1. Ga-Zn-O in the amorphous phase (Ga:Zn at. ratio 5:1), Zn atom (neighbours O at 1.86, 1.87, 2.11 and 2.42 Å; nearest metal Ga at 2.81 Å; 2.44 Å from the defect) at an O vacancy (charge +2; the missing O was bonded to 2 Ga and 1 Zn; nearest metals Ga at 1.8 Å, Zn at 2.4 Å, Ga at 2.5 Å, Ga at 3.2 Å and Ga at 3.5 Å): r2SCAN ΔSCF (remark: not checked against measurements; a learned potential made the glass; without the cell's charged background, about 0.2 eV higher per unit of positive charge) Zn 2p core-level shift (CLS) from the mean Zn binding energy in the pristine film 0.86 eV
2. amorphous indium gallium zinc oxide with an atomic ratio of In:Ga:Zn = 1:1:4, Zn atom (with a share of the trapped electrons; neighbours O at 1.97, 2.05 and 2.07 Å; nearest metal Zn at 2.50 Å; 1.58 Å from the defect) at an O vacancy with one H 2.9 Å away (charge -1; as H on metal; the missing O was bonded to 4 Zn; the metals nearest to the vacant site are Zn at 1.1 Å, Zn at 1.6 Å, Zn at 2.2 Å, Zn at 3.2 Å and Zn at 3.3 Å): HSE06 ΔSCF on r2SCAN geometries (remark: not checked against measurements; a learned potential made the glass; metals trap two of the electrons, and in HSE06 such forms are almost never as stable as charge +1; includes a lasting rearrangement of the glass; without the cell's charged background, about 0.2 eV higher per unit of positive charge) Zn 2p core-level shift (CLS) from the mean Zn binding energy in the pristine film 0.03 eV
3. amorphous In-Zn oxide (In:Zn = 1:2), Zn atom (neighbours O at 1.83, 1.83 and 2.00 Å; nearest metal Zn at 2.98 Å; 2.14 Å from the defect) at an O vacancy (charge +2; the missing O was bonded to 1 In and 3 Zn; nearest metals Zn at 2.1 Å, Zn at 2.3 Å, In at 2.6 Å, Zn at 2.9 Å and Zn at 2.9 Å): HSE06 ΔSCF on r2SCAN geometries (remark: not checked against measurements; a learned potential made the glass; without the cell's charged background, about 0.2 eV higher per unit of positive charge) Zn 2p core-level shift (CLS) from the mean Zn binding energy in the pristine film 0.90 eV
4. amorphous In-Ga-Zn oxide (In:Ga:Zn = 2:3:1), nearest metal to an H on metal at interstitial H (charge -1): LAK ΔSCF on r2SCAN geometries (remark: not checked against measurements; a learned potential made the glass; without the cell's charged background, about 0.2 eV higher per unit of positive charge; some sites include a lasting rearrangement of the glass; most sites probably have a lower form) ΔE<sub>B</sub>(Zn 2p) relative to the Zn average in the defect-free film (mean of 6 sites where the atom is Zn) -0.03 eV, Zn 2p XPS binding-energy shift from the element's average in the defect-free film (lowest of 6 sites occupied by Zn) -0.40 eV, Zn 2p core-level shift (CLS) from the mean Zn 2p BE of the defect-free film, maximum across the 6 sites that are Zn 0.65 eV, relative Zn 2p binding energy (Zn mean in the defect-free film set to zero), mean across the 3 sites with 3 O + 1 H coordination 0.24 eV, relative Zn 2p binding energy (Zn mean in the defect-free film set to zero), mean across the 3 sites with 4 O + 1 H coordination -0.30 eV
5. Ga-Zn-O in the amorphous phase (Ga:Zn at. ratio 2:1), Zn atom (with a share of the trapped electrons; neighbours O at 1.98, 2.06 and 2.22 Å; nearest metal Ga at 2.49 Å; 3.62 Å from the defect) at an O vacancy holding one H (charge -1; as H on metal; the missing O was bonded to 2 Ga and 1 Zn; nearest metals Ga at 1.7 Å, Zn at 2.0 Å, Ga at 2.5 Å, Zn at 3.0 Å and Ga at 3.1 Å): HSE06 ΔSCF on r2SCAN geometries (remark: not checked against measurements; a learned potential made the glass; metals trap two of the electrons; without the cell's charged background, about 0.2 eV higher per unit of positive charge) Zn 2p core-level shift (CLS) from the mean Zn binding energy in the pristine film -0.02 eV
6. In-Zn-O in the amorphous phase (In:Zn at. ratio 1:5), Zn atom (neighbours O at 1.81, 1.90 and 1.94 Å; nearest metal Zn at 2.70 Å; 2.26 Å from the defect) at interstitial H (charge +1; as a hydroxyl; nearest metals Zn at 2.3 Å, Zn at 2.4 Å, Zn at 2.6 Å, Zn at 2.7 Å and Zn at 2.8 Å): r2SCAN ΔSCF (remark: not checked against measurements; a learned potential made the glass; includes a lasting rearrangement of the glass; without the cell's charged background, about 0.2 eV higher per unit of positive charge) Zn 2p core-level shift (CLS) from the mean Zn binding energy in the pristine film 0.41 eV
7. amorphous indium gallium zinc oxide with an atomic ratio of In:Ga:Zn = 3:1:1, Zn atom (neighbours O at 2.04, 2.05, 2.05 and 2.27 Å; H at 1.92 Å; nearest metal In at 3.13 Å; 1.92 Å from the defect) at interstitial H (charge -1; as H on metal; nearest metals Zn at 1.9 Å, In at 1.9 Å, In at 2.1 Å, In at 3.1 Å and In at 3.2 Å): LAK ΔSCF on r2SCAN geometries (remark: not checked against measurements; a learned potential made the glass; usually not the lowest form at this charge; includes a lasting rearrangement of the glass; without the cell's charged background, about 0.2 eV higher per unit of positive charge) Zn 2p core-level shift (CLS) from the mean Zn binding energy in the pristine film 0.32 eV
8. amorphous indium gallium zinc oxide with an atomic ratio of In:Ga:Zn = 1:1:2, Zn atom (with a share of the trapped electrons; neighbours O at 1.95, 2.02 and 2.10 Å; nearest metal In at 2.69 Å; 1.61 Å from the defect) at an O vacancy (charge 0; the missing O was bonded to 2 In and 2 Zn; nearest metals Zn at 1.6 Å, In at 1.9 Å, In at 2.4 Å, Zn at 2.6 Å and Ga at 3.3 Å): r2SCAN ΔSCF (remark: not checked against measurements; a learned potential made the glass) Zn 2p core-level shift (CLS) from the mean Zn binding energy in the pristine film 0.08 eV
9. monoclinic gallium oxide, In<sub>Ga</sub>–Zn<sub>Ga</sub> pair, charge -1, on the Ga site with 6 O at 1.94 to 2.07 Å, atom: Zn with 6 O at 1.99 to 2.24 Å, part of the defect: HSE06 ΔSCF on r2SCAN geometries (remark: such values missed their lab check, which had only other elements) Zn 2p binding energy minus that of zinc substituting for gallium in charge state -1 0.03 eV
10. amorphous HfO2 on amorphous InGaZn4O7, Zn atom (bonded to 4 O at 1.88 to 2.02 Å; 5.0 Å from the defect's centre; 6.9 Å into the amorphous InGaZn4O7 from the other interface) at N on O's site with added H (charge +6; 4.0 Å into the amorphous InGaZn4O7 from the interface) in a stack: HSE06 ΔSCF (remark: atoms' shifts narrowly missed their lab check; one small model of the interface; includes a wider rearrangement of the stack; an unsure alignment; atoms move off their sites) change in the same atom's Zn 2p binding energy on introducing the defect 0.11 eV
11. amorphous InGaZnO4 (cooled at 3 K/ps), Zn atom (neighbours O at 1.96, 2.02 and 2.03 Å; H at 1.61 Å; nearest metal Zn at 2.65 Å; 1.61 Å from the defect) at an O vacancy with one H 2.1 Å away (charge -1; as H on metal; the missing O was bonded to 2 In, 1 Ga and 1 Zn; the metals nearest to the vacant site are In at 1.3 Å, In at 2.1 Å, Ga at 2.3 Å, Zn at 2.7 Å and Ga at 3.4 Å): r2SCAN ΔSCF (remark: not checked against measurements; a learned potential made the glass; metals trap two of the electrons, and in HSE06 such forms are almost never as stable as charge +1; without the cell's charged background, about 0.2 eV higher per unit of positive charge) Zn 2p core-level shift (CLS) from the mean Zn binding energy in the pristine film 0.25 eV
12. amorphous In-Ga-Zn oxide (In:Ga:Zn = 1:3:6), Zn atom (neighbours O at 1.92, 1.92 and 2.07 Å; H at 1.68 Å; nearest metal Zn at 2.67 Å; 1.68 Å from the defect) at interstitial H (charge -1; as H on metal; nearest metals Zn at 1.7 Å, Zn at 1.7 Å, Zn at 3.1 Å, Zn at 3.1 Å and Zn at 3.3 Å): HSE06 ΔSCF on r2SCAN geometries (remark: not checked against measurements; a learned potential made the glass; usually not the lowest form at this charge; without the cell's charged background, about 0.2 eV higher per unit of positive charge) Zn 2p core-level shift (CLS) from the mean Zn binding energy in the pristine film -0.15 eV
13. Ga-Zn-O in the amorphous phase (Ga:Zn at. ratio 1:2), Zn atom (neighbours O at 1.95, 1.98 and 2.03 Å; H at 1.63 Å; nearest metal Zn at 3.07 Å; 1.63 Å from the defect) at an O vacancy holding one H (charge -1; as H on metal; the missing O was bonded to 1 Ga and 3 Zn; nearest metals Zn at 1.8 Å, Zn at 1.9 Å, Ga at 2.3 Å, Zn at 2.4 Å and Zn at 3.3 Å): r2SCAN ΔSCF (remark: not checked against measurements; a learned potential made the glass; metals trap two of the electrons, and in HSE06 such forms are almost never as stable as charge +1; includes a lasting rearrangement of the glass; without the cell's charged background, about 0.2 eV higher per unit of positive charge) Zn 2p core-level shift (CLS) from the mean Zn binding energy in the pristine film -0.11 eV
14. non-crystalline Al<sub>2</sub>O<sub>3</sub> layer over a non-crystalline InGaZn<sub>4</sub>O<sub>7</sub> underlayer, Zn atom (bonded to 1 N at 1.93 Å and 3 O at 1.95 to 2.17 Å; bonded to the added N; 2.9 Å into the amorphous InGaZn4O7 from the interface) at an O vacancy with added N (charge 0; spin moment 1 μB; 2.2 Å into the amorphous InGaZn4O7 from the interface) in a stack: r2SCAN ΔSCF on HSE06 geometries (remark: atoms' shifts narrowly missed their lab check; one small model of the interface; the mean of any spin-split line) Zn 2p XPS peak shift toward higher binding energy from the average position inside the amorphous InGaZn<sub>4</sub>O<sub>7</sub> before the defect is introduced 0.11 eV
15. amorphous In-Ga-Zn oxide (In:Ga:Zn = 3:2:1), Zn atom (with a share of the trapped electrons; neighbours O at 1.96, 2.06 and 2.16 Å; nearest metal Ga at 2.33 Å; 1.83 Å from the defect) at an O vacancy holding one H (charge -1; as H on metal; the missing O was bonded to 1 In, 1 Ga and 2 Zn; nearest metals Ga at 1.8 Å, Zn at 1.8 Å, In at 2.4 Å, Zn at 2.4 Å and Ga at 2.6 Å): r2SCAN ΔSCF (remark: not checked against measurements; a learned potential made the glass; it may ionize in a larger cell; metals trap two of the electrons, and in HSE06 such forms are almost never as stable as charge +1; without the cell's charged background, about 0.2 eV higher per unit of positive charge) Zn 2p core-level shift (CLS) from the mean Zn binding energy in the pristine film -0.05 eV
16. amorphous indium gallium zinc oxide with an atomic ratio of In:Ga:Zn = 1:4:1, Zn atom (neighbours O at 1.96, 1.99, 2.04 and 2.04 Å; nearest metal Ga at 2.66 Å; 2.51 Å from the defect) at interstitial H (charge +1; as a hydroxyl; nearest metals Ga at 2.3 Å, Ga at 2.4 Å, Zn at 2.5 Å, Zn at 2.6 Å and Ga at 3.1 Å): LAK ΔSCF on r2SCAN geometries (remark: not checked against measurements; a learned potential made the glass; without the cell's charged background, about 0.2 eV higher per unit of positive charge) Zn 2p core-level shift (CLS) from the mean Zn binding energy in the pristine film 0.04 eV